| formula | space group | method | result |
|---|---|---|---|
| LaRh2Si2 | P4/nmm | r²SCAN | electric field gradient Vzz at La 4.65 ×10²¹ V/m²; electric field gradient asymmetry η at the lanthanum nucleus 0.00; La quadrupolar coupling constant CQ (absolute value) 23.2 MHz; frequency of the uppermost La NQR line 4.96 MHz |
| Cs2Li2PaTe4 | C2/m | r2SCAN+rVV10 shifted to the HSE06 gap | n (E ∥ c, λ = 589 nm) 2.29; refractive index at 589 nm for light polarized almost perpendicular to the bc plane 2.40; RI at 589 nm (along b) 2.41 |
| ScZnSn | P63/mmc | r²SCAN | R at λ = 450 nm 51 %; R at λ = 550 nm 53 %; R at λ = 633 nm 56 %; R at λ = 650 nm 57 % |
| Bi4SnIn4 | I4/m, no. 87 | r2SCAN+rVV10 | interband contribution to ε2 at 3 eV 12; interband contribution to ε2 at 5 eV 2.7 |
| NiRhSn2 | Pmc21 | r²SCAN | partial DOS of Ni 3d states at EF per eV and Ni atom 0.37; partial DOS of Rh 4d states at EF per eV and Rh atom 0.39; partial DOS of Sn 5s states at EF per eV and Sn atom 0.049; partial DOS of Sn 5p states at EF per eV and Sn atom 0.27 |
| Sn2Ga | C2/m, no. 12 | r²SCAN | average QTAIM atomic volume of Ga 20.4 Å³; average QTAIM atomic volume of Sn 26.9 Å³ |
| NiFeV6 | Pm-3, no. 200 | r²SCAN | relative change in magnetic moment per unit volumetric strain, (dM/M)/(dV/V) 7.20; bulk modulus of elasticity 198 GPa |
| PaCaTl2S4 | P2/m, no. 10 | r2SCAN+rVV10 | avg. Bader charge (Tl) 0.60 e; avg. Bader charge (Ca) 1.51 e; avg. Bader charge (Pa) 2.20 e; avg. Bader charge (S) -1.23 e |